Simulation summary

## H substituting for one Co atom at a depth of 3.8 Å in Co/Si-terminated CoSi2(110), vacancy formation included, H at the side of the vacancy
rev-vdW-DF2 results
vertical position of H above the clean surface's outermost atoms: -2.78 Å
H displacement from the ideal lattice site: 1.02 Å
H–Si nearest-neighbour distance: 1.72 Å
q_Bader(H): -0.67 e
maximum relaxation distance of any host atom: 0.19 Å

## diamond cubic silicon (space group Fd-3m), S at a substitutional site paired with interstitial F (S(Si)–F(i)), charge 0, spin 1/2, about Cs symmetry, nucleus: S with 3 Si at 2.31 Å and 1 F at 2.47 Å, part of the defect, 2.31 Å from the atom with the most spin
r2SCAN on HSE06 geometries results
remark: probably depends on the cell's size; sensitive to the k-mesh; the isotropic part lacks core polarization
isotropic ³³S hyperfine constant: 99.7 MHz
anisotropic ³³S hyperfine parameter b (A∥ = a + 2b): 3.63 MHz

## polar orthorhombic HfO2(111) thin film (space group Pca2_1) with vanadium (111) top and bottom electrodes shorted together, monodomain film of 6 cation layers, body-centered cubic vanadium strained to match it, abrupt interfaces, cubic fluorite as the nonpolar reference
PBEsol with a finer k-mesh on r2SCAN+rVV10 geometries results
remark: the same calculation in r2SCAN+rVV10 missed its lab check; an electrode reconstructed; includes any change in the interface's bonding
switching-induced shift of the electron injection barrier (P away from minus toward the electrode): -0.15 eV

## the aqueous cleavage of the Si-O bond of Si(C6H5)(OH)2-OSiH3 (a cluster model of a low-k film or a silane's monolayer) by H3PO4, 3 further explicit waters, etchant at 1 mol/L, associative path
ωB97M-V/SMD//B3LYP-D4 results
remark: this method missed its lab check
Eel(product complex) − Eel(separated reactants): -50.9 kJ mol⁻¹

## a shorted capacitor of tetragonal (P4mm) PbTiO3 (001) between Ni-ended NiAl(001) electrodes, 16 cation planes thick, ending in TiO2 below and PbO above, CsCl-type NiAl strained to fit the film, abrupt single-domain model, polarized away from the top interface, planes counted from the interface that the polarization points away from
r2SCAN+rVV10 results
remark: not checked against measurements
DOS at the Fermi level in cation layer 7: 1.9e-05 per eV per cation
DOS at the Fermi level in cation layer 8: 5.5e-05 per eV per cation
DOS at the Fermi level in cation layer 9: 0.00013 per eV per cation
DOS at the Fermi level in cation layer 10: 0.0045 per eV per cation
DOS at the Fermi level in cation layer 11: 0.0012 per eV per cation
DOS at the Fermi level in cation layer 12: 0.15 per eV per cation

## amorphous In-Ga-Zn-O (In:Ga:Zn = 3:1:1), O atom (bonded to 1 In, 1 Ga and 1 Zn; 2.37 Å from the defect) at an O vacancy (charge 0; the missing O was bonded to 1 In and 2 Ga; nearest metals In at 1.4 Å, Ga at 1.8 Å, Ga at 2.3 Å, In at 3.5 Å and In at 3.5 Å)
DFT (r2SCAN) results
remark: not checked against measurements; a learned potential made the glass; it may ionize in a larger cell; with the core hole its sign may differ
O 1s XPS binding energy shift (initial-state approximation) referenced to the mean of all O sites in the defect-free film: -0.49 eV
O 1s binding energy shift in the initial-state approximation, relative to the same atom without the defect: 0.49 eV

## α-gallium nitride, B atom occupying a Ga lattice site paired with a Li atom occupying a Ga lattice site (BGa–LiGa), overall spin moment 1 μB when the defect charge is +1, 0 μB when it is 0, metastable arrangement when it is 0
DD-r2SCAN results
remark: the same atoms are lower as another defect; such values missed their lab check
vertical transition energy for radiative electron capture, initial charge state +1: 0.71 eV
vertical optical transition energy for electron ionization at q = 0: 3.18 eV
Eem for hole capture at q = 0 (vertical, if radiative): 0.51 eV
vertical photoionisation energy for hole release from charge state +1: 2.98 eV

## C-on-O substitutional defect near the amorphous HfO2/amorphous InGa3Zn2O8 heterointerface, z = 0.1 Å into amorphous HfO2, with z = 0 at interface 1
TASK results
remark: one site in one model; one charge is only metastable; includes a wider rearrangement of the stack; the same calculation in HSE06 missed its lab check
thermodynamic transition level ε(0/-1) relative to the valence band maximum of amorphous InGa3Zn2O8: 3.38 eV

## orthorhombic PZO, Hf atom occupying a Pb lattice site (HfPb), at the 4g position with 4 O nearest neighbors at 2.50 Å on average
DFT (r2SCAN) results
dNN(Hf–O) at q = +2: 2.08 Å
off-centre displacement of the Hf atom at charge +2: 0.51 Å
dNN(Hf–O) at q = 0: 2.02 Å
off-centre displacement of the Hf atom at charge 0: 0.54 Å
dNN(Hf–O) at q = -1: 1.99 Å
off-centre displacement of the Hf atom at charge -1: 0.50 Å

## reaction ScCp2Cl* → ScCpCl* + (Cp)* on Al/Sc-terminated Al3Sc(111) precovered with 15.3 Al per nm², simulation cell of 2.03 nm² in the surface plane
r2SCAN+rVV10//rev-vdW-DF2 results
remark: the same calculation in rev-vdW-DF2 missed its lab check on clean surfaces' barriers; the surface itself rearranges; the layer rearranges into a higher form than its reference, and a lower one may exist; only an estimate, as no saddle converged; it binds differently on the clean surface; DFT didn't follow the whole path; the clean surface's value is doubtful
ΔETS relative to the clean surface (gas-phase reference for both): 0.77 eV

## regular Si atom (as a self-trapping site) near the interface of HfO2/SiO2 on Si(001) (model 2), 1.6 Å into the amorphous SiO2 from interface 3, the second interface of SiO2 with HfO2, at a site bonded to 4 O, Fermi level at the VBM of Si
HISS results
remark: one site in one model; not checked against measurements
E_form in charge state q = 0, referenced to the as-built neutral configuration: 0.00 eV

## the gas-phase dissociative ionization e⁻ + Nb(SiMe3)Cl4 → Nb(SiMe3)Cl3⁺ + Cl + 2 e⁻
PBE0-D3(BJ)//ωB97X-D3(BJ) results
remark: not checked against measurements; a ground state's spin is unsure
thermochemical onset at 0 K: 10.48 eV